Computed values

ωB97M(2)//PBE0-D3(BJ) predicts that the gas-phase reaction VEt4 + H2O → VEt3(OH) + C2H6 (remark: not checked against measurements) has a 298 K reaction enthalpy of -159.4 kJ/mol. LAK gives YPdSn (Pnma) (structure optimized with r2SCAN, axes chosen so that c > a > b) a Sharvin conductance per unit area through the (111) plane of 0.429 ×10¹⁵ S/m². transition-state theory on rev-vdW-DF2//r2SCAN+rVV10 gives the reaction Ge2H6 → GeH2(GeH3)* + H* (opening one of the surface's Si-O bonds) on dehydrated surface of amorphous SiO2 bearing strained, exposed Si centers and 1.4 free OH groups per square nanometer (in-plane cell area 1.45 nm², pressure of the gas 10 Pa) (remark: this method missed its lab check on sticking probabilities; one patch of a glass that a learned potential made; the slab has a lower form) an Arrhenius activation energy for reaction from the adsorbed state (250 °C) of 0.60 eV, a log10[k(250 °C)/s⁻¹] for the adsorbed precursor state reacting of 5.4, a base-10 logarithm of the reverse rate coefficient in s⁻¹ at 250 °C of 2.1 and a lg(rf / s⁻¹) per site, reverse reaction excluded, T = 250 °C of -2.8. GGA-PBEsol predicts that ScPdSi (Pnma) (structure optimized with r2SCAN, axes chosen so that c > a > b) has an average Fermi velocity of 3.22 ×10⁵ m/s.